Calculated properties

Compound; Case; Functional; Remark; ¹⁷O NMR quadrupolar coupling parameter C_Q [MHz]
amorphous Ga-Zn oxide (Ga:Zn = 5:1); "O atom (bonded to 3 Ga; 2.97 Å from the defect) at interstitial H (charge -1; as H on metal; nearest metals Ga at 1.5 Å, Zn at 2.2 Å, Ga at 2.7 Å, Ga at 3.0 Å and Ga at 3.3 Å)"; HSE06 on r²SCAN geometries; "such values missed their lab check; a learned potential made the glass; usually not the lowest form at this charge; includes a lasting rearrangement of the glass"; 4.20
amorphous Ga-Zn oxide (Ga:Zn = 1:1); "O atom (bonded to 2 Ga and 2 Zn; 3.35 Å from the defect) at an O vacancy (charge 0; the missing O was bonded to 2 Ga and 1 Zn; nearest metals Ga at 1.4 Å, Zn at 1.8 Å, Ga at 2.0 Å, Zn at 3.1 Å and Zn at 3.2 Å)"; LAK on r²SCAN geometries; "such values missed their lab check; a learned potential made the glass"; 3.46